Computed values

| Formula | Theory | Remark | Result |
|---|---|---|---|
| Si₀.₇₂Ca₀.₁₇Y₀.₁₁O₀.₉₀₆N₀.₅₇₉ glass | r²SCAN+rVV10 | a learned potential made the glass | ρ 3.11 g cm⁻³ |
| amorphous In85W10Al5 oxide | r²SCAN+rVV10 | a learned potential made the glass | ρ 6.792 g cm⁻³; modulus of elasticity in tension 96.837 GPa; mean cation coordination number 5.533; bond length averaged over all bonds 2.113 angstrom; formation energy per atom -1.909 eV per atom |